## S substituting for Cu at the non-ground-state (metastable) Σ5 (310)[001] symmetric tilt boundary in θ-CuAl2, on the Cu site under the strongest compression, 1 solute/0.91 nm²
DFT (r2SCAN) results
remark: not checked against measurements; the solute relaxes over 1 Å off that site
E_seg relative to a substitutional site in bulk CuAl2 (negative if bound): -0.39 eV